## LaGeSi(112) surface (space group I4_1md, tetragonal)
RPBE results
remark: on the Si side of (112), nearest to Si
barrier to splitting gaseous N2 in RPBE: 1.21 eV

## LaNiSn(101) surface (space group Pnma, orthorhombic)
RPBE results
remark: on (101), nearest to Ni
barrier to splitting gaseous N2 in RPBE: 0.88 eV
barrier to splitting adsorbed N2 in RPBE: 1.52 eV
transition-state energy for splitting N2 in RPBE: 0.88 eV
energy of N2's fragments side by side in RPBE: 0.20 eV

## Y2Ru2Rh3B4(010) surface (space group Fmmm, orthorhombic)
RPBE results
barrier to splitting gaseous N2 in RPBE: 0.65 eV
barrier to splitting adsorbed N2 in RPBE: 1.50 eV
transition-state energy for splitting N2 in RPBE: 0.65 eV
adsorption energy of whole N2 in RPBE: -0.85 eV
energy of N2's fragments side by side in RPBE: -0.24 eV

## Ni2RhPt2 (space group I4mm), (001) surface
RPBE results
remark: on the Rh side of (001), nearest to Rh
barrier to splitting gaseous N2 in RPBE: 1.40 eV
barrier to splitting adsorbed N2 in RPBE: 1.63 eV
transition-state energy for splitting N2 in RPBE: 1.40 eV
energy of N2's fragments side by side in RPBE: 0.93 eV

## LaTbNi2Si4(011) surface (space group Amm2, orthorhombic)
RPBE results
remark: on the Tb side of (011), nearest to Si
barrier to splitting gaseous N2 in RPBE: 0.97 eV
barrier to splitting adsorbed N2 in RPBE: 1.31 eV
transition-state energy for splitting N2 in RPBE: 0.97 eV
energy of N2's fragments side by side in RPBE: -0.57 eV

## La7Sn3C2(001) surface (space group I4/mmm, tetragonal)
RPBE results
remark: on (001), nearest to La and Sn
barrier to splitting gaseous N2 in RPBE: 1.36 eV
transition-state energy for splitting N2 in RPBE: 1.36 eV

## CaY2SnC (space group P4/mmm), (001) surface
RPBE results
remark: on the Y2C side of (001), nearest to C and Y
barrier to splitting gaseous N2 in RPBE: 0.56 eV
energy of N2's fragments side by side in RPBE: -2.35 eV